crystal  space group  case  theory  remark  result
Zr2CS MAX phase  -  -  MS2  -  density of states within about 0.4 eV of the Fermi energy 0.233 states/eV per atom
trigonal NbTa2C3  P-3m1, #164  N_i^0, calculated in a cell of 24 atoms  LDA  -  density of states within about 0.4 eV of the Fermi energy 0.316 states/eV per atom
trigonal Mo3WTa2C3N3  P31m, #157  -  r2SCAN  -  density of states within about 0.4 eV of the Fermi energy 0.239 states/eV per atom
CrB-type CaSi  Cmcm  neutral O interstitial, 32-atom cell  MS2  -  density of states within about 0.4 eV of the Fermi energy 0.328 states/eV per atom
trigonal Ta6C2N  P312, #149  B_C (site 1 of 2), 1 in every 6 substituted  PBEsol  -  density of states within about 0.4 eV of the Fermi energy 0.350 states/eV per atom
hexagonal Ga2Th  P6/mmm, #191  Pb_Ga, 1-in-16 doping, with -0.75% equibiaxial strain parallel to (0001)  r2SCAN  doubtful  density of states within about 0.4 eV of the Fermi energy 0.458 states/eV per atom
NbSeTe  Cm  -  PBE+D3(BJ)  -  density of states within about 0.4 eV of the Fermi energy 0.421 states/eV per atom
WHfS4  P-6m2  P substituting for S (next to 3 Hf), 25% P  r2SCAN  -  density of states within about 0.4 eV of the Fermi energy 0.236 states/eV per atom
orthorhombic In6Au6Zr3Hf  Fmm2, #42  -  revPBE  -  density of states within about 0.4 eV of the Fermi energy 0.631 states/eV per atom
cubic Rh3LaB  Pm-3m, #221  N_B, 1 in every 8 substituted  PBEsol  doubtful  density of states within about 0.4 eV of the Fermi energy 0.467 states/eV per atom
trigonal ordered W0.5Mo0.5N  P3m1, #156  O_N (site 4 of 4), 25% O doping  WC  -  density of states within about 0.4 eV of the Fermi energy 0.502 states/eV per atom
trigonal MoVN2  P-3m1, #164  P_N, 1 in every 18 substituted  PBEsol  -  density of states within about 0.4 eV of the Fermi energy 0.457 states/eV per atom
monoclinic TiZrGe2Si2  P2, #3  -  r2SCAN  -  density of states within about 0.4 eV of the Fermi energy 0.344 states/eV per atom
orthorhombic Al2Zr3Hf3N2  Amm2, #38  Hf_Zr^0 (14-fold site), calculated in a cell of 30 atoms  PBE  -  density of states within about 0.4 eV of the Fermi energy 0.523 states/eV per atom
monoclinic Ni2Co2SiGe  Pm, #6  Pt_Ni (next to 5 Co, 2 Ge, 3 Ni and 3 Si), 12.5% Pt doping  PBE  -  density of states within about 0.4 eV of the Fermi energy 0.728 states/eV per atom; spin polarization around the Fermi energy -24.10 %; net magnetic moment of the simulation cell (spin only) 3.777 μB; maximum atom-resolved spin moment 0.597 μB
tetragonal NbHfC2  P4/mmm, #123  -  r2SCAN  -  density of states within about 0.4 eV of the Fermi energy 0.259 states/eV per atom
TaMo5  Cmmm  Pb substituting for Mo (next to 4 Mo and 4 Ta), 20% Pb  r2SCAN+SOC  -  density of states within about 0.4 eV of the Fermi energy 0.780 states/eV per atom
trigonal AlNbHfC  P-3m1, #164  -  PBEsol  -  density of states within about 0.4 eV of the Fermi energy 0.344 states/eV per atom
tetragonal PbZnPd6  P4/mmm, #123  Ag_Pb, 1 in every 4 substituted  r2SCAN  -  density of states within about 0.4 eV of the Fermi energy 0.806 states/eV per atom
NaAg2  Fd-3m  neutral Na vacancy, 24-atom cell  LDA  -  density of states within about 0.4 eV of the Fermi energy 0.272 states/eV per atom
orthorhombic Al4MoTi  Amm2, #38  Si_Al (site 3 of 4), 1 in every 24 substituted  r2SCAN+rVV10  -  density of states within about 0.4 eV of the Fermi energy 0.552 states/eV per atom
BaHg  Pm-3m  neutral Hg vacancy, 32-atom cell  r2SCAN  -  density of states within about 0.4 eV of the Fermi energy 0.798 states/eV per atom
orthorhombic MoW2GeSi5  Fmm2, #42  Ge_W^0, calculated in a cell of 27 atoms  PBEsol  -  density of states within about 0.4 eV of the Fermi energy 0.244 states/eV per atom
TaTiW2  P2/m  Bi substituting for W, 6.25% Bi  PBEsol  -  density of states within about 0.4 eV of the Fermi energy 0.984 states/eV per atom
trigonal Tl2HgC2  P-3m1, #164  -  rev-vdW-DF2  -  density of states within about 0.4 eV of the Fermi energy 0.520 states/eV per atom
trigonal Ti3TaSe8  P-3m1, #164  V_Se^0 (site 2 of 4), calculated in a cell of 36 atoms  optB88-vdW  -  density of states within about 0.4 eV of the Fermi energy 0.460 states/eV per atom
orthorhombic Hf4CN3  Cmmm, #65  -  SCAN  -  density of states within about 0.4 eV of the Fermi energy 0.242 states/eV per atom
tetragonal Co7Fe  P4/mmm, #123  Au_Co (site 2 of 4), 3.57% Au doping  PBE  -  density of states within about 0.4 eV of the Fermi energy 1.112 states/eV per atom; spin polarization around the Fermi energy -54.90 %; net magnetic moment of the simulation cell (spin only) 53.49 μB; maximum atom-resolved spin moment 2.587 μB
rhombohedral CoRh  R-3m, #166  V_Co^0, calculated in a cell of 32 atoms  r2SCAN  -  density of states within about 0.4 eV of the Fermi energy 1.031 states/eV per atom; spin polarization around the Fermi energy -56.83 %; net magnetic moment of the simulation cell (spin only) 41.77 μB; maximum atom-resolved spin moment 2.180 μB
orthorhombic ordered Sn0.25Si0.75  Pmma, #51  Sn_i^0, calculated in a cell of 32 atoms  PBEsol  -  density of states within about 0.4 eV of the Fermi energy 0.216 states/eV per atom
monoclinic Pd2PtIrSi4  Pm, #6  -  LDA  -  density of states within about 0.4 eV of the Fermi energy 0.236 states/eV per atom
orthorhombic NiCo2FeB4  Amm2, #38  N_i^0, calculated in a cell of 24 atoms  WC  -  density of states within about 0.4 eV of the Fermi energy 0.504 states/eV per atom; spin polarization around the Fermi energy -5.90 %; net magnetic moment of the simulation cell (spin only) 3.188 μB; maximum atom-resolved spin moment 1.009 μB